Simulation summary

crystal, space group, functional, remark, result
AgP2O6, "Cmcm, No. 63", r2SCAN, -, mean local plus induced spin moment per Ag atom 0.90 μ_B
Li2TlCrF6, "C2/c, No. 15", r2SCAN+U, -, mean local plus induced spin moment per Cr atom 3 μ_B
tolbachite (cupric chloride), -, r2SCAN+U+rVV10, -, mean local plus induced spin moment per Cu atom 1 μ_B
VP4O12, "P21, No. 4", r2SCAN+U, -, mean local plus induced spin moment per V atom 1 μ_B
In2VF4, "I4/mmm, No. 139", r2SCAN+U, -, mean local plus induced spin moment per V atom 3 μ_B
Rb3MnO3, P21/c, r2SCAN, -, mean local plus induced spin moment per Mn atom 3.94 μ_B
FrFeCr2O8, "P-3, No. 147", r2SCAN+U, -, mean local plus induced spin moment per Fe atom 5 μ_B
ScTiO3, "R-3, No. 148", r2SCAN+U, -, mean local plus induced spin moment per Ti atom 1 μ_B
LiMgMoF6, "P-31c, No. 163", r2SCAN+U, -, mean local plus induced spin moment per Mo atom 3 μ_B
Ba3ZnFe2O9, "P-3m1, No. 164", r2SCAN, -, mean local plus induced spin moment per Fe atom 3.14 μ_B
vanadium(IV) fluoride (VF4), "Pbam, No. 55", r2SCAN+U+rVV10, -, mean local plus induced spin moment per V atom 1 μ_B
FeSnIrO6, P-31c, r2SCAN, -, mean local plus induced spin moment per Fe atom 2.99 μ_B
BaCoNiP2, I-4m2, r2SCAN, "With all its spins parallel, the crystal lies 2.5 meV per spin above this order in r2SCAN, which is far less than in the model. So its spins don't follow the model, and none of these values can be relied on", mean local plus induced spin moment per Co atom 1.72 μ_B
Ru(SO4)2, "C2/m, No. 12", r2SCAN+rVV10, -, mean local plus induced spin moment per Ru atom 2 μ_B
RbNa4Ag3F12, "Im-3, No. 204", r2SCAN, -, mean local plus induced spin moment per Ag atom 0.66 μ_B
MoSiP3O11, "R-3c, No. 167", r2SCAN+U, -, mean local plus induced spin moment per Mo atom 3 μ_B